Calculated properties

Compound  Symmetry  Theory  Remark  Theoretical VBM–CBM gap [eV]
Ba3TiNb4O15  Pc, #7  HSE06  -  3.7
Fr3HI2  P-3m1  HSE06  -  3.6
RbHo(SeO4)2  P-3  HSE06  4f levels left out  6.2
AgTaF6  P42/mcm, #132  HSE06  -  5.5
Ca4PdPt3  P4/mmm, #123  r2SCAN  -  0.0
Ba3SnP3  P21/c, #14  HSE06  -  1.4
C12H9N2O5PV  P21/m, #11  r2SCAN+rVV10  -  1.2
BaMoTeO5F2  P21/c  r2SCAN  -  3.0
LaSn3S6  P21/m, #11  r2SCAN+rVV10  -  0.0
LiBaYBr6  P-31c, #163  r2SCAN+rVV10  -  4.8
NaPmIn2I6  R3, #146  r2SCAN+rVV10  4f levels left out  2.8
Li3Co9O16  P1, #1  HSE06  -  1.8
BiF5  I4/m, #87  GW (G₀W₀@r2SCAN)  -  5.7
RbCrCl3  P-1  HSE06  -  3.3
NaOH  Pbcm, #57  HSE06  -  5.4
NdIBr2  C2/m, #12  HSE06  4f levels left out  4.0
Zn2In2F7  C2/m  r2SCAN  -  0.0
NdSmGeI2  P3m1, #156  HSE06  4f levels left out  0.4
TaI2Br2  Immm  HSE06  -  1.8
MgHf3N4  Pm-3m, #221  HSE06  -  0.0
RhV3O9  C2/c, #15  HSE06  -  2.2
SrCa2ZnF8  P2/m  HSE06  -  7.8
SrNiCmO4  I4mm, #107  HSE06  -  0.0
BeSnSb2  I-42d, #122  GW (G₀W₀@HSE06)  -  0.8